First-principles data

tetragonal intermetallic Re2Al (space group I4/mmm, no. 139), Re_i defect, interstitial void site, not a split interstitial, lowest-energy configuration found | r2SCAN + dilute-defect thermodynamics with r2SCAN vibrations (remark: not checked against measurements) | log10 c_eq (per lattice site) at 400 °C, stoichiometric composition: -58.7 | log10 c_eq (per lattice site) at 400 °C, Al-rich by 0.2 at.%: -61.2 | log10 c_eq (per lattice site) at 400 °C, Re-rich by 0.2 at.%: -56.3
reaction Zn(iPr-amd)* → Zn* + iPr-amd* on Cu(111), iPr-amd: N,N'-diisopropylacetamidinate | harmonic transition-state theory on optB88-vdW//rev-vdW-DF2 (remark: the same calculation in rev-vdW-DF2 missed its lab check on barriers; the saddle has no imaginary mode on a rigid slab) | decadic logarithm of the forward rate coefficient in s⁻¹ at 200 °C: 5.6 | decadic logarithm of the forward rate coefficient in s⁻¹ at 300 °C: 6.5 | decadic logarithm of the forward rate coefficient in s⁻¹ at 400 °C: 7.1 | log10 of the reverse rate constant in s⁻¹ at 300 °C, per site at unit coverages: 11.3
Mn at the symmetric Σ17 [001] tilt grain boundary with (530) boundary plane in bcc Mo, replacing Mo at the most compressed boundary site, coverage of one solute atom per 0.87 nm² | DFT (r2SCAN) (remark: this method missed its lab check) | impurity segregation energy with respect to the substitutional position in bulk Mo (negative = attractive): -0.23 eV
La atom occupying an Ta site in amorphous TaN, averaged over sites | RPBE on r2SCAN geometries (remark: not checked against measurements; a learned potential made the glass; some hops differ from the host atom's; some hops don't start from their lowest state; sites were chosen for an easy hop of the host's atom) | dopant–vacancy pair binding energy, adjacent Ta vacancy, positive if attractive: 1.76 eV
amorphous HfO2 with 6.7 F per nm², reaction Hf(py)* + 4 F* → Hf vacancy + HfF4(py)(g) (py = pyridine) at a top Hf atom (originally bonded to 5 F and 1 O), 1.19 nm² cell | ωB97M-V//r2SCAN+rVV10 (remark: not checked against measurements; a state may be metastable; one patch of a glass that a learned potential made; the surface is metastable, as it has a lower form) | energy required for desorption of the etch product: 4.70 eV
C2 adsorbate on Al3Ti(110), Al-terminated | r2SCAN+rVV10//rev-vdW-DF2 (remark: the same calculation in rev-vdW-DF2 missed its lab check) | formation energy referenced to gas-phase CH4 and H2: 4.02 eV
cubic gallium(III) antimonide (space group F-43m, no. 216), In replacing Ga at the coherent twin interface with (111) twin plane, rotation twin, q = 0 | HSE06 on r2SCAN geometries (remark: not checked against measurements) | segregation energy at the site closest to the fault plane (negative = bound): -0.019 eV
reaction Ir(NH2)(g) + e⁻ → Ir⁺(g) + NH2⁻(g) + e⁻ | r2SCAN-D4//ωB97X-D3(BJ) (remark: not checked against measurements; a ground state's spin is unsure) | 0 K thermochemical threshold energy: 11.51 eV
zinc-blende indium(III) phosphide (space group F-43m, no. 216), Sn_P defect, q = -1, defect density 1×10²⁰ cm⁻³, RTA at 300 K, without phonon-carrier scattering | PBEsol (partly with r2SCAN force constants) + T-matrix and Boltzmann transport (remark: the same calculation in r2SCAN missed its lab check on dopants that give free carriers; the defect's scattering is probably a little low) | phonon frequency f_50 at 50% of the accumulated κ_ph: 1.1 THz | MFP below which phonons contribute 50% of the lattice thermal conductivity: 270 nm
antipolar o-phase of Hf0.75Zr0.25O2 with space group P 2_1/b 2_1/c 2_1/a (Pbca), unstressed, disorder represented by a single Hf24Zr8O64 quasirandom cell | DFT (LDA) | shortest pseudocubic lattice parameter: 4.958 Å | intermediate pseudocubic lattice constant: 5.009 Å | largest pseudocubic lattice parameter: 5.185 Å
4H-SiC(000-1) with H on all other sites, reaction BH2* → BH* + H* (decomposition of an adsorbed fragment; the group's H moves to a surface C atom that is two bonds from its site) at two neighbouring top atoms (C-BH2 and bare C), A = 0.98 nm² per surface cell | ωB97M-V//r2SCAN+rVV10 with a CCSD(T) cluster correction (remark: not checked against measurements) | energy of the products relative to the reactants: -0.07 eV
bare (001) surface of monoclinic WO3, surface W atom (bonded to 5 O; 2.4 Å below the surface's top heavy atom; one of 4 alike) | r2SCAN ΔSCF on r2SCAN+rVV10 geometries (remark: its lab check passed, but had no case like this; its calibration, in a metal, may not carry over; functionals disagree widely; less sure for a transition metal in a compound) | W 4f7/2 CEBE (vs. vacuum, calibrated to one measured line): 41.93 eV
amorphous phase of In-Ga-Zn-O with 1:1:2 cation stoichiometry, O atom (of a hydroxyl; neighbours Zn at 2.13 Å (which has 4 O), In at 2.17 Å (5 O), In at 2.39 Å (5 O); H at 1.018 Å; 1.02 Å from the defect) at interstitial H (charge +1; as a hydroxyl; nearest metals In at 2.5 Å, Zn at 2.5 Å, In at 2.7 Å, In at 2.7 Å and Zn at 2.7 Å), 1 eV line broadening, absolute energy scale set by the measured peak of ZnO | r2SCAN with half a core hole (remark: such values missed their lab check; a learned potential made the glass) | leading-edge position of the O K-edge XAS at σ_abs = 0.25 Mb: 533.04 eV | centre of gravity of the oxygen K-edge X-ray absorption spectrum over 528–548 eV: 539.63 eV | location of the 1st of 3 maxima in the O K-edge absorption cross-section: 534.6 eV | position of the 2nd of 3 oxygen K-edge absorption peaks: 540.6 eV | photon energy at the 3rd of 3 O K-edge absorption maxima: 545.6 eV
orthorhombic hafnium tungsten silicide HfWSi (space group Pnma, no. 62), structure optimized with r2SCAN, axes chosen so that c > a > b | hybrid DFT (HSE06) | ρ₀λ product along a (constant mean free path approximation): 17.7 ×10⁻¹⁶ Ω m² | (ρ₀λ)_b, constant mean free path: 31.1 ×10⁻¹⁶ Ω m² | ρλ along the c axis at constant λ: 21.9 ×10⁻¹⁶ Ω m² | ρ_0λ from the directionally averaged conductivity in the constant-mean-free-path approximation: 22.3 ×10⁻¹⁶ Ω m²
gaseous AlMe2(CH2Ph), name: (benzyl)dimethylaluminium | ωB97M-V without VV10//ωB97X-D3(BJ) (remark: not checked against measurements) | α_iso (static, electronic): 20.0 Å^3
the reaction Pt(CH3)(Cp)* → Pt(CH3)* + (Cp)* on Si-terminated PtSi(011) (axes b < a < c) | harmonic transition-state theory on RPBE//rev-vdW-DF2 | log10 of the reverse rate constant in s⁻¹ at 300 °C, per site at unit coverages: 4.7
Si(100)-(2×1), with one OH and one H on each dimer, and every OH on the same side of the row, O atom (in C2HF3O2; bonded to H and C) of reacted CF3COOH (inserted into a surface Si-Si bond), coverage 0.85 per nm² | r2SCAN+rVV10 (remark: other products may be lower) | length of the O–H bond: 0.97 Å | length of the O–C bond: 1.40 Å | height h above the top non-H atom of the adsorbate-free slab: 0.1 Å
transformation of surface-bound Mo(NH2)(OH) into surface-bound Mo(H2O)(NH) on the Mo/N-terminated (001) facet of β-phase Mo2N | harmonic transition-state theory on RPBE//rev-vdW-DF2 (remark: the program warned about an electronic state) | decadic logarithm of the forward rate coefficient in s⁻¹ at 200 °C: -4.9 | decadic logarithm of the forward rate coefficient in s⁻¹ at 300 °C: -1.7 | decadic logarithm of the forward rate coefficient in s⁻¹ at 400 °C: 0.6
zinc-blende GaP (space group F-43m), vacancy of Ga, charge 0, spin 3/2, about Td symmetry, nucleus: Ga with 4 P at 2.36 Å, 5.95 Å from the atom with the most spin, mean of 12 alike | hybrid DFT (HSE06) (remark: the isotropic part lacks core polarization) | isotropic hyperfine parameter a(⁶⁹Ga): -0.81 MHz | b(⁶⁹Ga) (axial hf term, A∥ = a + 2b): 0.06 MHz
solid Ga2(mmp)2(Me)4, molecular crystal, space group P21/c, 2 formula units per primitive cell, hypothetical packing copied from the In analogue | PBE0-D4//rev-vdW-DF2 (remark: the same calculation in rev-vdW-DF2 missed its lab check on differences between like compounds; melting and decomposition are ignored; this method overstates metal-organics' vapor pressures, on average over tenfold) | log10 VP (Pa, 25 °C): 0.1 | log10 VP (Pa, 50 °C): 1.5 | log10 VP (Pa, 100 °C): 3.6 | log10 VP (Pa, 150 °C): 5.3 | solid–vapour equilibrium temperature at 1 Torr: 336 K
amorphous form of InGaZnO4, Zn atom (neighbours O at 1.90, 1.91 and 1.98 Å; H at 1.70 Å; nearest metal Ga at 2.94 Å; 1.7 Å from the defect) at an O vacancy holding one H (charge -1; as H on metal; the missing O was bonded to 1 In, 1 Ga and 1 Zn; nearest metals Zn at 2.0 Å, In at 2.1 Å, Ga at 2.2 Å, Ga at 2.6 Å and Ga at 2.9 Å) | LAK ΔSCF on r2SCAN geometries (remark: not checked against measurements; a learned potential made the glass; it may ionize in a larger cell; metals trap two of the electrons, and in HSE06 such forms are almost never as stable as charge +1; without the cell's charged background, about 0.2 eV higher per unit of positive charge) | Zn 2p core-level shift (CLS) from the mean Zn binding energy in the pristine film: -0.17 eV
aqueous conversion of [Ga(C2H5O7P2)(OH)(H2O)2]⁻ (trigonal bipyramidal, singlet, ligand bound by 2 phosphoryl O, protonated at alcohol O and phosphoryl O) to [Ga(C2H6O7P2)(OH)2(H2O)]⁻ (trigonal bipyramidal, singlet, ligand bound by 2 phosphoryl O, protonated at alcohol O and phosphoryl O ×2), balanced by liquid water; ligand, in any protonation state: 1-hydroxyethane-1,1-diphosphonate | ωB97M-V/SMD//B3LYP-D4 with no outer waters (remark: not checked against measurements) | change in standard Gibbs free energy at 25 °C: 4.8 kJ/mol
bare RuAl(110) surface, intact adsorbed SiMe3(OH), 1.00 nm⁻² coverage | r2SCAN on r2SCAN+rVV10 geometries | Φ_(surface+adsorbate): 3.70 eV
TiI4* + AlH2* -> AlH2I* + TiI3* on γ-TiAl(110) with Al termination | r2SCAN+rVV10//rev-vdW-DF2 (remark: the same calculation in rev-vdW-DF2 missed its lab check; the energy of spin polarization is rev-vdW-DF2's; an adsorbed state has a lower form, perhaps behind a barrier; the path may rise further; only an estimate, as no saddle converged; the slab's lower magnetic state isn't used; the top lies below the separated reactants or products) | energy barrier measured from the isolated adsorbed reactants: -0.02 eV
defect of charge +2 consisting of holes self-trapped as a peroxide in an amorphous oxide of indium, gallium and zinc in the atomic ratio 3:2:1, on atoms within a few Å of an O site at the VBM, initially bonded to Zn (1.89 Å), Zn (1.95 Å) and In (2.00 Å), E_F at the CBM, relative to the defect-free film | HSE06 (relaxed in HSE06) (remark: a learned potential made the glass; not checked against measurements, and a related check on crystals missed; one site in one model) | E^f (q = +2): 3.38 eV
cubic tantalum metal (space group Im-3m, no. 229), freestanding (111) thin film (t = 0.67 nm), d = 7 ML, current parallel to [1-21], T = 300 K | RPBE on rescaled r2SCAN geometries (remark: not checked against measurements; functionals differ widely on its moments) | ballistic conductance per unit width for a Fermi level shift of -0.2 eV: 6.01 G₀/nm | ballistic conductance per unit width for a Fermi level shift of -0.1 eV: 6.39 G₀/nm | ballistic conductance per unit width for a Fermi level shift of +0.1 eV: 6.33 G₀/nm | ballistic conductance per unit width for a Fermi level shift of +0.2 eV: 4.94 G₀/nm
clean W(110) surface, reaction [C2H5O]* + MoOCl4 → Cl* + [C2H5O]MoOCl3 at a full inhibitor layer of ethanol (bound by EtOH → C2H5O* + ½ H2; 6.7 per nm²), surface cell area 1.48 nm², p = 10 Pa | transition-state theory on optB88-vdW//r2SCAN+rVV10 (remark: not checked against measurements; a lower path may exist; each molecule is taken to wait as the bound ion; with estimated vibrations) | log10 of the reaction probability at 400 °C: 0.0
(101) face of low cristobalite (SiO2) bearing 4.9 Cl atoms per nm², etch step (*O)3SiCl + HF(g) + H2O(g) → (*O)3SiF + HCl(g) + H2O(g) (HF replacing Cl, with H2O as the proton's relay), simulation cell of 1.63 nm² | transition-state theory on HSE06-D3(BJ)//r2SCAN+rVV10 (remark: r2SCAN+rVV10 missed its lab check on barriers; a higher saddle may lie on the way) | decadic logarithm of the barrier-crossing rate constant in s⁻¹ from the adsorbed state at 25 °C: -3.8 | decadic logarithm of the barrier-crossing rate constant in s⁻¹ from the adsorbed state at 250 °C: 2.1 | decadic logarithm of the barrier-crossing rate constant in s⁻¹ from the adsorbed state at 600 °C: 5.2
parallel bilayer of HfS2 on ZrS2 midway between AbC AbC and AbC BcA stacking, site order bottom to top, uppercase = anion, coherently strained layers | HSE06-D3(BJ) on r2SCAN+rVV10 geometries (remark: not checked against measurements) | potential step (top vacuum minus bottom vacuum): 15.1 mV
Al vacancy at the 180° domain wall on (10-10) in wurtzite AlN, zigzag inversion domain wall IDB*, defect charge -3, one defect in every 93 Å² of wall plane, wall held planar throughout its motion | HSE06 on r2SCAN+rVV10 geometries (remark: not checked against measurements; uncorrected for its images' field, which can attract the wall) | domain-wall step barrier through the defect, easier direction: 1.576 eV | domain-wall step barrier through the defect, harder direction: 2.567 eV | overall activation energy for the domain wall to cross the defect, easier direction: 3.764 eV | highest overall energy barrier for domain-wall motion past the defect in the harder direction: 3.921 eV
wurtzite AlN with an In cation site fraction of 8.33% and every dopant column along c fully occupied, zero stress, Al44In4N48 supercell, homogeneous polarization switching via the layered hexagonal phase | DFT (r2SCAN) (remark: the same calculation in r2SCAN+rVV10 missed its lab check; real films switch at far lower fields) | forward-switching intrinsic E_c, from the steepest gradient of the energy–polarization path: 36.9 MV/cm | intrinsic E_c from the steepest slope of the path (backward): 37.0 MV/cm
wurtzite GaN with 8.33% Lu on the cation sublattice, Ga44Lu4N48 SQS (one configuration), (0001) film strained biaxially by -1%, homogeneous +P to -P or reverse switching through the layered hexagonal structure | HSE06 on r2SCAN+rVV10 geometries (remark: not checked against measurements) | energy barrier for polarization reversal: 563.4 meV per formula unit